Compound  Symmetry  System  Theory  Remark  Highest zone-center phonon [cm-1]
MgScPdNi  F-43m  -  PET-OMat-S (machine-learned potential)  without LO-TO splitting  279
MoAu  P2₁/m, No. 11  -  DFT (PBEsol)  without LO-TO splitting  259
ScPt₂Zn₃  P6/mmm, No. 191  +1% biaxial strain in the (0001) plane, other dimensions held  DFT (r2SCAN)  without LO-TO splitting  278
Au2Cu3  R-3m  -  DFT (PBEsol)  without LO-TO splitting  301
Pt7Ni2  P-31m  -  SevenNet-0 (machine-learned potential)  without LO-TO splitting  207
Pb3S2BrCl  Cm  -  hybrid DFT (HSE06)  without LO-TO splitting  238
Rb2AuCl  Cmcm  -  DFT (PBEsol)  without LO-TO splitting  148
HfTa₂WO₁₀  P4mm, No. 99  -  hybrid DFT (HSE06)  without LO-TO splitting  1048
LaTeO3F  P-1  -0.5% uniaxial strain along [100]  DFT (r2SCAN)  without LO-TO splitting  786
ZrTi₂Se₆  R-3, No. 148  -  optB88-vdW  without LO-TO splitting  267
Zr₂CuZn  P4/mmm, No. 123  on the lattice of Zr2AuZn  HSE12s  without LO-TO splitting  156
AgInSnSe₄  I-4, No. 82  -  DFT (PBEsol)  without LO-TO splitting  231
Pb₂Ge₃C  Cm, No. 8  -  DFT (r2SCAN)  without LO-TO splitting  602
germanium disulfide  I-42d, No. 122  -1.2% uniaxial strain along [110]  MACE-MPA-0 (machine-learned potential)  without LO-TO splitting  351
AlGa3N4  I-42m  -  r2SCAN+D3(BJ)  without LO-TO splitting  722
BaTa2F6  P-31m  on the lattice of BaV2F6  DFT (r2SCAN)  without LO-TO splitting  442